r2SCAN+rVV10 gives Zr(NEtMe)4 adsorbed on Ge(100)-(2×1), with one H on each dimer atom (coverage 0.39 per nm², intact) a closest nonbonded contact between adsorbate Zr and surface H of 3.24 Å and a largest adsorption-induced change in Zr-N bond length of 0.013 Å.